DFT results

LAK on r2SCAN geometries gives a Ga atom (bonded to 5 O; 3.96 Å from the defect) at an O vacancy holding one H (charge -1; as H on metal; the missing O was bonded to 1 In, 1 Ga and 2 Zn; nearest metals Zn at 1.7 Å, Zn at 1.8 Å, Ga at 1.8 Å, In at 2.6 Å and Zn at 3.3 Å) in amorphous InGaZnO₄ quenched at 270 K/ps (remark: such values missed their lab check; a learned potential made the glass; it may ionize in a larger cell; metals trap two of the electrons, and in HSE06 such forms are almost never as stable as charge +1) a ⁷¹Ga C_Q of -8.3 MHz.